When a Ge dangling bond (backed by two Si and one Ge) near the interface of SiO2 on relaxed Si0.5Ge0.5(001) (1.4 Å into the Si0.5Ge0.5 from interface 1, total charge 0, reaction: Ge-F + H2O → Ge-OH + HF) is calculated with r2SCAN meta-GGA (remark: one path at one site in one model; not checked against measurements), the initial-state energy relative to the isolated neutral passivated site and gas-phase H₂O is -0.23 eV, the E(TS) w.r.t. isolated passivated site (q = 0) + gas-phase H₂O is 0.77 eV and the energy of the final configuration relative to an isolated uncharged passivated centre and one H₂O molecule in vacuum is -0.03 eV.